Task: estimate the r²SCAN result for an O atom (bonded to 1 In, 1 Ga and 2 Zn at 1.85 to 2.35 Å) in amorphous InGaZnO4 (quenched sample no. 3, free of defects) (remark: such values missed their lab check; a learned potential made the glass).
Answer: ¹⁷O QCC (C_Q) -2.83 MHz and asymmetry ηQ of the quadrupole coupling tensor 0.03

Q: What does HSE06-D3(BJ)//r2SCAN+rVV10 give for the etch step (*Si)2(*SiH)Si(OH) + H2O(g) + H2O(g) → (*Si)(*SiH)Si(OH)2 + *SiH + H2O(g) (H2O breaking the Si-Si back bond, with a second H2O as the proton's relay) on Si(100)-(2×1), with one H on each dimer atom (1.18 nm² cell) (remark: not checked against measurements)?
A: The total binding energy of the two co-adsorbed molecules before reaction (negative if bound) is -0.89 eV, the ΔEr from isolated reactants to desorbed products is -0.20 eV, the overall reaction energy at the most favorable site found, separated reactants to separated products is -0.25 eV, the energy change from the separated reactants to the products as adsorbed, desorption not included is -0.58 eV and the energy to desorb the gaseous product is 0.38 eV.